DFT results

1. Al2GeSiO7 (space group Cm): SCAN (remark: doubtful: it includes the strain energy of another functional's geometry) formation energy -2.84 eV per atom
2. HfSSe (space group #12), sheet, 1 ML: DFT (LDA) (remark: doubtful: it includes the strain energy of another functional's geometry) formation energy -1.46 eV per atom